According to harmonic transition-state theory on rev-vdW-DF2, the reaction HCOOH* + Br* → HCOO* + HBr* on Mo(110) precovered with 5.3 Br per nm² (surface cell area 1.12 nm²) (remark: this method missed its lab check on clean surfaces' barriers; the layer rearranges into a higher form than its reference, and a lower one may exist) has a log10(k$_{f}$/s⁻¹) at 200 °C, per site at unit coverages of 0.2, a log10(k$_{f}$/s⁻¹) at 300 °C, per site at unit coverages of 2.5, a log10(k$_{f}$/s⁻¹) at 400 °C, per site at unit coverages of 4.1 and a log10 k$_{b}$ (s⁻¹ per site, unit coverages) at 300 °C of 8.7.

At the harmonic transition-state theory on r²SCAN+rVV10//rev-vdW-DF2 level, the reaction Ru(cyclo[C(CH2CH2)CHCHCHCH])(dmpd)* → Ru(dmpd)* + cyclo[C(CH2CH2)CHCHCHCH]* on Ru(10-11) (dmpd: 2,4-dimethylpentadienyl) (remark: the same calculation in rev-vdW-DF2 missed its lab check on barriers) shows a decadic logarithm of the forward rate coefficient in s⁻¹ at 200 °C of 10.0, a decadic logarithm of the forward rate coefficient in s⁻¹ at 300 °C of 10.5, a decadic logarithm of the forward rate coefficient in s⁻¹ at 400 °C of 10.9 and a log10 k$_{b}$ (s⁻¹ per site, unit coverages) at 300 °C of 7.6.

At the harmonic transition-state theory on rev-vdW-DF2 level, the reaction Rh(CH2CHCCH2)* → Rh* + CH2CHCCH2* on Rh(111) (remark: this method missed its lab check on barriers; the saddle has no imaginary mode on a rigid slab) shows a decadic logarithm of the forward rate coefficient in s⁻¹ at 200 °C of 9.1, a decadic logarithm of the forward rate coefficient in s⁻¹ at 300 °C of 9.7, a decadic logarithm of the forward rate coefficient in s⁻¹ at 400 °C of 10.2 and a log10 k$_{b}$ (s⁻¹ per site, unit coverages) at 300 °C of 11.7.